{"compound": "Tc2NiRu", "space_group": "Cmcm", "method": "DFT (r2SCAN)", "net moment [μB per atom]": 0.00}
{"compound": "rhombohedral intermetallic RhPt2Cu", "space_group": "R-3m, No. 166", "method": "DFT (r2SCAN)", "net moment [μB per atom]": 0.00}
{"compound": "rhombohedral CeGdN2 (cerium gadolinium nitride)", "space_group": "R-3m, No. 166", "method": "DFT (r2SCAN)", "remark": "the magnetic order is undecided", "net moment [μB per atom]": 1.59}
{"compound": "tetragonal ZrSiO", "space_group": "P4/nmm, No. 129", "method": "DFT (r2SCAN)", "net moment [μB per atom]": 0.00}
{"compound": "KLi6Ti8B24", "space_group": "P6/mmm", "method": "DFT (r2SCAN)", "net moment [μB per atom]": 0.00}
{"compound": "orthorhombic platinum diantimonide (PtSb2)", "space_group": "Pnnm, No. 58", "method": "r2SCAN+rVV10", "net moment [μB per atom]": 0.00}
{"compound": "triclinic PdV2O6 (palladium vanadium oxide)", "space_group": "P-1, No. 2", "method": "r2SCAN+U+rVV10", "net moment [μB per atom]": 0.00}
{"compound": "HoSeCl", "space_group": "Pmmn", "method": "rev-vdW-DF2", "remark": "4f moments left out", "net moment [μB per atom]": 0.00}
{"compound": "monoclinic CaHf4N6 (calcium hafnium nitride)", "space_group": "C2, No. 5", "method": "DFT (r2SCAN)", "net moment [μB per atom]": 0.00}
{"compound": "NaSrScZrZn6", "space_group": "R3m", "method": "r2SCAN+rVV10", "net moment [μB per atom]": 0.00}
{"compound": "orthorhombic Sc3IrO7 (scandium iridium oxide)", "space_group": "C222_1, No. 20", "method": "r2SCAN+rVV10", "net moment [μB per atom]": 0.00}
{"compound": "Pb2ZrO6", "space_group": "P42/mnm", "method": "DFT (r2SCAN)", "net moment [μB per atom]": 0.00}
{"compound": "trigonal LaC9 (lanthanum carbide)", "space_group": "P-3m1, No. 164", "method": "r2SCAN+D4", "net moment [μB per atom]": 0.00}
{"compound": "hexagonal KSc2AsS2", "space_group": "P6_3/mmc, No. 194", "method": "r2SCAN+rVV10", "net moment [μB per atom]": 0.00}
{"compound": "triclinic Lu14Si14O47", "space_group": "P1, No. 1", "method": "DFT (r2SCAN)", "net moment [μB per atom]": 0.00}
{"compound": "monoclinic Al13TiO7N9", "space_group": "Pm, No. 6", "method": "DFT (r2SCAN)", "net moment [μB per atom]": 0.00}
{"compound": "Cs2HfI4Br2", "space_group": "P42/mnm", "method": "r2SCAN+rVV10", "net moment [μB per atom]": 0.00}
{"compound": "hexagonal CsGe6Nb24Te24", "space_group": "P-62m, No. 189", "method": "r2SCAN+rVV10", "net moment [μB per atom]": 0.00}
{"compound": "triclinic (NH4)7Cu(NH3)(IO4)8", "space_group": "P1, No. 1", "method": "HSE06+D3", "net moment [μB per atom]": 0.00}
{"compound": "monoclinic NdRhO3 (neodymium rhodium oxide)", "space_group": "P2_1/m, No. 11", "method": "r2SCAN+rVV10", "remark": "4f moments left out", "net moment [μB per atom]": 0.00}
{"compound": "tetragonal RbSr2Co5Ge5 (rubidium strontium cobalt germanide)", "space_group": "P4/nmm, No. 129", "method": "r2SCAN+rVV10", "remark": "the magnetic order is undecided", "net moment [μB per atom]": 0.00}
{"compound": "rhombohedral ThNH", "space_group": "R-3m, No. 166", "method": "r2SCANh", "net moment [μB per atom]": 0.00}
{"compound": "orthorhombic intermetallic ThRu3", "space_group": "Cmcm, No. 63", "method": "DFT (PBEsol)", "net moment [μB per atom]": 0.00}
{"compound": "orthorhombic Ti3O3N2", "space_group": "Cmcm, No. 63", "method": "hybrid DFT (HSE06)", "net moment [μB per atom]": 0.00}
{"compound": "trigonal Na2Ba4C12H7", "space_group": "P-3m1, No. 164", "method": "r2SCAN+rVV10", "net moment [μB per atom]": 0.00}
{"compound": "triclinic Ni(C4H6N8)(N3)2", "space_group": "P-1, No. 2", "method": "DFT (r2SCAN)", "remark": "the magnetic order is undecided", "net moment [μB per atom]": 0.08}
{"compound": "trigonal Ba8In5Ta5O27 (barium indium tantalum oxide)", "space_group": "P-3m1, No. 164", "method": "DFT (r2SCAN)", "net moment [μB per atom]": 0.00}
{"compound": "Sc15VRu8OsPt7", "space_group": "R3m", "method": "DFT (r2SCAN)", "net moment [μB per atom]": 0.00}
{"compound": "monoclinic Sr4Ca2Hf3O10S2", "space_group": "P2_1/c, No. 14", "method": "DFT (r2SCAN)", "net moment [μB per atom]": 0.00}
{"compound": "Ti2TaC2Bi", "space_group": "P63/mmc", "method": "DFT (r2SCAN)", "net moment [μB per atom]": 0.00}
{"compound": "Cu5Sn6Sb2", "space_group": "R-3m", "method": "r2SCAN+rVV10", "net moment [μB per atom]": 0.00}
{"compound": "hexagonal tin telluride (SnTe)", "space_group": "P6_3/mmc, No. 194", "method": "r2SCAN+rVV10", "net moment [μB per atom]": 0.00}